Formula; Space group; System; Theory; Result
ordered TiGe0.25Si1.75; C2; neutral Ge on the Ti site (site 1 of 3), 24-site supercell, all Δμ = 0 relative to the elemental phases; DFT-PBEsol; defect formation enthalpy ΔHf 4.33 eV
ordered CdTe0.75Se0.25; P-43m; -; DFT-PBE; mh* (harmonic average over directions) 0.122 m0